ZnSiAs2 in R3m | r²SCAN | avg. on-site spring constant k of Zn: 127 N/m | avg. on-site spring constant k of Si: 170 N/m | avg. on-site spring constant k of As: 168 N/m
Cu2Sb in P4/nmm | r²SCAN | avg. on-site spring constant k of Cu: 71 N/m | avg. on-site spring constant k of Sb: 104 N/m
CaNb2O6 (calcium metaniobate) in C2/m | r²SCAN | avg. on-site spring constant k of Ca: 107 N/m | avg. on-site spring constant k of Nb: 589 N/m | avg. on-site spring constant k of O: 232 N/m
Ba1 Si1 Sr1 in Pnma | r²SCAN | avg. on-site spring constant k of Ba: 58 N/m | avg. on-site spring constant k of Sr: 42 N/m | avg. on-site spring constant k of Si: 56 N/m
GaTe in R3m | r2SCAN+rVV10 | avg. on-site spring constant k of Ga: 130 N/m | avg. on-site spring constant k of Te: 112 N/m
Si2Te3 (disilicon tritelluride) in P-31m | r2SCAN+rVV10 | avg. on-site spring constant k of Si: 135 N/m | avg. on-site spring constant k of Te: 93 N/m
Nb2B3 in Cmcm | r²SCAN | avg. on-site spring constant k of Nb: 299 N/m | avg. on-site spring constant k of B: 233 N/m
La1 Se3 Y1 in Pnma | r2SCAN+rVV10 | avg. on-site spring constant k of La: 116 N/m | avg. on-site spring constant k of Y: 106 N/m | avg. on-site spring constant k of Se: 94 N/m
Ag2 Hg1 S1 Sn1 Te3 in Cm | r2SCAN+rVV10 | avg. on-site spring constant k of Ag: 53 N/m | avg. on-site spring constant k of Hg: 57 N/m | avg. on-site spring constant k of Sn: 155 N/m | avg. on-site spring constant k of Te: 104 N/m | avg. on-site spring constant k of S: 112 N/m
F1 Ho1 Mo1 O4 in P21/c | r²SCAN | avg. on-site spring constant k of Ho: 224 N/m | avg. on-site spring constant k of Mo: 945 N/m | avg. on-site spring constant k of O: 266 N/m | avg. on-site spring constant k of F: 108 N/m
GeS2 (germanium(IV) sulfide) in P42/nmc | r2SCAN+rVV10 | avg. on-site spring constant k of Ge: 254 N/m | avg. on-site spring constant k of S: 152 N/m
Ni1 O6 Sr3 Zn1 in R-3c | r2SCAN+U | avg. on-site spring constant k of Sr: 137 N/m | avg. on-site spring constant k of Zn: 117 N/m | avg. on-site spring constant k of Ni: 531 N/m | avg. on-site spring constant k of O: 164 N/m
SrTa2O6 in P4/mmm | r²SCAN | avg. on-site spring constant k of Sr: 110 N/m | avg. on-site spring constant k of Ta: 483 N/m | avg. on-site spring constant k of O: 216 N/m
Ba2 Cr1 O6 W1 in I4/mmm | r2SCAN+U | avg. on-site spring constant k of Ba: 99 N/m | avg. on-site spring constant k of Cr: 192 N/m | avg. on-site spring constant k of W: 593 N/m | avg. on-site spring constant k of O: 186 N/m
La2O2Te (lanthanum oxytelluride) in P63/mmc | r²SCAN | avg. on-site spring constant k of La: 164 N/m | avg. on-site spring constant k of O: 104 N/m | avg. on-site spring constant k of Te: 89 N/m
Mn1 O6 Si2 Zn1 in C2/c | r2SCAN+U | avg. on-site spring constant k of Zn: 199 N/m | avg. on-site spring constant k of Mn: 148 N/m | avg. on-site spring constant k of Si: 726 N/m | avg. on-site spring constant k of O: 325 N/m
K1 O2 Sc1 in R-3m | r²SCAN | avg. on-site spring constant k of K: 66 N/m | avg. on-site spring constant k of Sc: 240 N/m | avg. on-site spring constant k of O: 153 N/m
Sr2Nb2O7 in C2/m | r²SCAN | avg. on-site spring constant k of Sr: 135 N/m | avg. on-site spring constant k of Nb: 676 N/m | avg. on-site spring constant k of O: 216 N/m
Al1 H4 K1 O14 P4 in P-1 | r2SCAN+rVV10 | avg. on-site spring constant k of K: 45 N/m | avg. on-site spring constant k of Al: 321 N/m | avg. on-site spring constant k of H: 190 N/m | avg. on-site spring constant k of P: 1065 N/m | avg. on-site spring constant k of O: 420 N/m
B1 Ca3 N3 in P4/mmm | r²SCAN | avg. on-site spring constant k of Ca: 127 N/m | avg. on-site spring constant k of B: 560 N/m | avg. on-site spring constant k of N: 267 N/m
YBr3 (yttrium(III) bromide) in R-3 | r2SCAN+rVV10 | avg. on-site spring constant k of Y: 144 N/m | avg. on-site spring constant k of Br: 64 N/m
K1 O2 Tl1 in R-3m | r²SCAN | avg. on-site spring constant k of K: 55 N/m | avg. on-site spring constant k of Tl: 184 N/m | avg. on-site spring constant k of O: 107 N/m
Li3Sr2C6O6N6F in P63/m | r²SCAN | avg. on-site spring constant k of Li: 50 N/m | avg. on-site spring constant k of Sr: 98 N/m | avg. on-site spring constant k of C: 855 N/m | avg. on-site spring constant k of O: 391 N/m | avg. on-site spring constant k of N: 590 N/m | avg. on-site spring constant k of F: 88 N/m
alpha-hafnium | r²SCAN | avg. on-site spring constant k of Hf: 129 N/m
Rb2CuTaSe4 in Fddd | r2SCAN+rVV10 | avg. on-site spring constant k of Rb: 24 N/m | avg. on-site spring constant k of Cu: 75 N/m | avg. on-site spring constant k of Ta: 387 N/m | avg. on-site spring constant k of Se: 126 N/m
Cu2 In2 S1 Te3 in C2 | r2SCAN+rVV10 | avg. on-site spring constant k of Cu: 64 N/m | avg. on-site spring constant k of In: 120 N/m | avg. on-site spring constant k of Te: 122 N/m | avg. on-site spring constant k of S: 134 N/m
Cu1 F2 Se6 in P-1 | r2SCAN+rVV10 | avg. on-site spring constant k of Cu: 201 N/m | avg. on-site spring constant k of Se: 126 N/m | avg. on-site spring constant k of F: 91 N/m
Dy1 Se2 Tl1 in R-3m | r2SCAN+rVV10 | avg. on-site spring constant k of Tl: 26 N/m | avg. on-site spring constant k of Dy: 117 N/m | avg. on-site spring constant k of Se: 85 N/m
K1 N2 O6 Rb1 in C2/c | r²SCAN | avg. on-site spring constant k of Rb: 35 N/m | avg. on-site spring constant k of K: 40 N/m | avg. on-site spring constant k of N: 937 N/m | avg. on-site spring constant k of O: 369 N/m
PrOBr (praseodymium oxybromide) in P4/nmm | r2SCAN+rVV10 | avg. on-site spring constant k of Pr: 197 N/m | avg. on-site spring constant k of O: 164 N/m | avg. on-site spring constant k of Br: 61 N/m
Cs3 S3 Sb1 in P213 | r2SCAN+rVV10 | avg. on-site spring constant k of Cs: 29 N/m | avg. on-site spring constant k of Sb: 182 N/m | avg. on-site spring constant k of S: 80 N/m
ZnAlF5·2H2O in Imma | r²SCAN | avg. on-site spring constant k of Zn: 171 N/m | avg. on-site spring constant k of Al: 383 N/m | avg. on-site spring constant k of O: 604 N/m | avg. on-site spring constant k of H: 277 N/m | avg. on-site spring constant k of F: 145 N/m